First-principles data

With PBEsol at r²SCAN's lattice, we obtain for C on O's site next to Li on Ga's site in β-Ga2O3 (C2/m) (charge +2, at a 6-fold site of Ga, 3-fold site of O and a 4-fold site of O, C1 symmetry) (remark: the structure may be metastable in r2SCAN) a ⟨d(C–O)⟩ over 2 O neighbors of the defect C of 1.294 Å and a ⟨d(Li–O)⟩ over 2 O neighbors of the defect Li of 1.841 Å. Calculations on the carbon–niobium complex (C_O–Nb_Zr) in monoclinic ZrO2 (q = +3, 3-coordinate O site, point group C1) with PBEsol at r²SCAN's lattice yield a ⟨d(C–O)⟩ over 2 O neighbors of the defect C of 1.481 Å.